DFT results

Crystal & Symmetry & Method & FeNi$_{2}$ZnAl$_{2}$–FeNi$_{2}$LiAl$_{2}$ mixing energy (Pm endmembers as reference) [meV/atom] \\
\hline
Fe$_{2}$Ni$_{4}$LiZnAl$_{4}$ & No. 6 & MACE-MPA-0 (machine-learned potential) & -0.350 \\